First-principles data

| Formula | Symmetry | System | Method | Remark | Result |
|---|---|---|---|---|---|
| Zn2NI | Pnma | (001) surface, 11.8 Å film | HSE06 hybrid DFT | - | electron affinity 3.85 eV |
| Ag3 Au2 | - | (100) slab, ~10 Å thick, outermost Ag replaced by Cd | DFT (PBEsol) | doubtful | density of states within about 0.2 eV of the Fermi level 0.310 states/eV per atom |
| monoclinic Co1 Cu7(010) surface | No. 11 | d_slab = 6.2 Å | HSE06 hybrid DFT | doubtful: it includes the strain energy of another functional's geometry | surface energy 1.52 J/m2 |
| monoclinic Hf1 Pb1 Se4 Tl2 | No. 15 | neutral Pb monovacancy, 32-atom supercell, referenced to the pure elements | r2SCAN meta-GGA | - | formation energy 2.67 eV |
| tetragonal Ge1 Hf8 Ni3 | No. 89 | - | MACE-MPA-0 (machine-learned potential) | - | volume 18.5 Å³/atom |
| monoclinic Al2 Pd1 Pt8(001) surface | No. 12 | d_slab = 11.9 Å | r2SCAN meta-GGA | - | density of states within about 0.2 eV of the Fermi level 0.784 states/eV per atom |
| monoclinic Ir1 Te6 V2(100) surface | No. 12 | d_slab = 9.6 Å | HSE06 hybrid DFT | - | magnetic moment 0.56 μB/atom |
| NbSn2S6 | C2/m | - | r2SCAN+D3(BJ) | - | mean distance from S to its 3 nearest neighbours 2.545 Å |
| orthorhombic Nb1 Rh5 Zr6 | No. 71 | - | DFT (PBEsol) | - | bulk modulus 174 GPa |
| tetragonal Ge4 Ir3 La2 Rh1 | No. 115 | neutral H interstitial defect, 30-atom supercell, referenced to the pure elements | GAM | doubtful: it includes the strain energy of another functional's geometry | formation energy 0.49 eV |
| tetragonal N1 V8(100) surface | No. 136 | d_slab = 12.9 Å | HSE06 hybrid DFT | - | density of states within about 0.2 eV of the Fermi level 0.717 states/eV per atom |
| TiAl3-type Pd3In | - | Sb dopant on a Pd site (site 2 of 2), 4.17% Sb doping | r2SCAN meta-GGA | doubtful: the average over energy may be far from the value at the Fermi level itself, and can even change the other way | density of states within about 0.4 eV of the Fermi level 0.416 states/eV per atom |
| trigonal Fe1 O6 Ru1 Sr1(11-20) surface | No. 149 | d_slab = 7.6 Å | r2SCAN meta-GGA | - | largest spin moment on one atom 2.887 μB |
| monoclinic S2 Se2 Y3(001) surface | No. 12 | d_slab = 6.8 Å | MACE-MPA-0 (machine-learned potential) | - | surface energy 0.47 J/m2 |
| rhombohedral Fe1 K2 O6 Ru1 | No. 160 | - | HSE06 hybrid DFT | doubtful: it includes the strain energy of another functional's geometry | formation energy -1.15 eV/atom |
| trigonal Ca1 Cu2 Ge2 Sc1 | No. 164 | - | SevenNet-0 (machine-learned potential) | - | elastic constant C44 23.67 GPa; Poisson's ratio (Hill average) 0.329 |